1. Ba4MgAg3 (Pmm2, #25): DFT-PBEsol density ρ 5.17 g cm⁻³, formation energy with respect to competing phases 24 meV per atom, N(E_F) 0.79 per eV per atom
2. BaPt2Bi2 (P21/m, #11): DFT-r2SCAN net spin moment 0.00 μ_B/atom
3. Cd2SnO4 (010) (Pbam, #55): DFT-r2SCAN surface energy σ 1.09 J/m2
4. Hf2Zn3Al (Pmm2), (111) surface: the study of adsorption in HSE06+D4 (starting from r2SCAN's structures) (remark: on one of two sides that nearly tie) H adsorption energy (HSE06+D4) -0.79 eV
5. LaRh3Ga2 (11-20) (P6/mmm, #191): DFT-r2SCAN surface energy σ 1.66 J/m2
6. Cs16Hg7ZnI8Br24 (Cm, #8): HSEsol formation energy from the elements -1.37 eV atom⁻¹
7. Gd8Nb7VO32 (C2, #5): DFT-r2SCAN (remark: the magnetic order is undecided) net spin moment 0.00 μ_B/atom
8. Ba3Sr4O7 (107) (Immm, #71): HSE06, as a correction to r2SCAN+rVV10 HSE06-calculated ionization energy (IE) 3.97 eV, HSE06 electron affinity 0.14 eV